Simulation summary

crystal & symmetry & method & largest atomic moment [μB] & magnetisation [T] & size of the spin polarisation at Fermi level [%] & lead of parallel spins over the best other order [meV per magnetic atom] \\
\hline
Nb$_{3}$Ti$_{3}$Hf$_{2}$Ge$_{2}$ & I-4m2 & r²SCAN & 0.14 & 0.02 & 7 & 2 \\